Calculated properties

## AuOCl in R-3
HSE06 results
calculated widest gap near the Fermi level: 2.353 eV
calculated gap between filled and empty levels: 2.353 eV